Simulation summary

Ga₇As₃PSb₃ (space group P1) by HSEsol (remark: doubtful: it includes the strain energy of another functional's geometry) -> energy of mixing from Ga7As4Sb3 and Ga7P4Sb3 in the R3 structure -1.517 meV/atom